DFT results

With r2SCAN+rVV10, we obtain for a shorted capacitor of polar (Pca21) Hf0.5Zr0.5O2 (001) between W(110) electrodes (8 cation planes thick, ordered alloy, bcc W strained to fit the film, abrupt single-domain model, polarization counted from cubic fluorite, with 1/2 H added for each outermost cation at its top interface, polarized toward the top interface, at the interface that the polarization points toward) (remark: not checked against measurements) an interfacial H–W contact density (H in the film, W in the electrode) of 5.0 per nm², a smallest interatomic separation between film-side H and electrode-side W of 1.77 Å, an average H(film)–W(electrode) contact distance of 1.84 Å, an interfacial O–W contact density (O in the film, W in the electrode) of 8.8 per nm², a smallest interatomic separation between film-side O and electrode-side W of 2.03 Å and an average O(film)–W(electrode) contact distance of 2.12 Å.